Q: What does r2SCAN give for the (1 0 0) surface of MoCoP [Pnma, No. 62] (Mo termination above Co)?
A: The workfunction is 3.75 eV.

Q: What does r²SCAN+U give for the (1 1 1) surface of BaCaCrF<sub>7</sub> [P2/c, No. 13] (4 F termination above 3 F)?
A: The position of filled surface states above the valence band edge is 0.59 eV, the E<sub>CBM</sub> − E<sub>SS</sub> (lowest unoccupied surface state) is 1.33 eV and the directionally averaged tensile surface stress is 0.9 N/m.

Q: What does r²SCAN+rVV10 with HSE06 band edges give for a Se monovacancy in Mg<sub>4</sub>CdSe<sub>5</sub> [P3m1, No. 156] (site 1a at 0 0 0.72, in the growth that favours it most)?
A: The ΔE<sub>f</sub>(q = +2) with the Fermi energy at the VBM is -0.70 eV, the ΔE<sub>f</sub>(q = +1) with the Fermi energy at the VBM is 0.65 eV, the ΔE<sub>f</sub>(q = 0) with the Fermi energy at the VBM is 1.51 eV, the ΔE<sub>f</sub>(q = -1) with the Fermi energy at the VBM is 3.93 eV and the ΔE<sub>f</sub>(q = -2) with the Fermi energy at the VBM is 6.54 eV.

Task: estimate the r²SCAN+rVV10 result for the (0 0 1) surface of tetragonal LaBiOS<sub>2</sub> (S termination above Bi).
Answer: E<sub>surf</sub> 0.29 J m-2